Computed values

AgB3O5 (211) surface in Pna2_1, no. 33; r2SCAN (remark: may be polar); specific surface energy: 0.89 J/m2
C2Nb2Zr (011) surface in Immm, no. 71; r2SCAN; specific surface energy: 2.54 J/m2
Rh2Sb3Sr3 (041) surface in Cmcm, no. 63; r2SCAN+rVV10; specific surface energy: 0.73 J/m2
IrTiZr (013) surface in Pnma, no. 62; r2SCAN; specific surface energy: 2.20 J/m2
BeHgTe2 (114) surface in I-42d, no. 122; r2SCAN+rVV10; specific surface energy: 0.53 J/m2
F7Mg2Na3 (101) surface in I4/mmm, no. 139; r2SCAN+rVV10 (remark: perhaps lowered by a distortion); specific surface energy: 0.58 J/m2
Cu5Mg (11-23) surface in R32, no. 155; r2SCAN; specific surface energy: 1.39 J/m2
SiTaZr (210) surface in Pnma, no. 62; r2SCAN; specific surface energy: 2.29 J/m2
KLuO2 in R-3m, (0001) surface; r2SCAN+rVV10; specific surface energy: 0.98 J/m2
Pt9Ag17Hg in R3m, (11-20) surface; r2SCAN; specific surface energy: 1.28 J/m2
Cu2S2SiTe2Zn (113) surface in Fmm2, no. 42; r2SCAN+rVV10; specific surface energy: 0.53 J/m2
Bi2Br3I6Rb3 (10-12) surface in P-3m1, no. 164; r2SCAN+rVV10; specific surface energy: 0.16 J/m2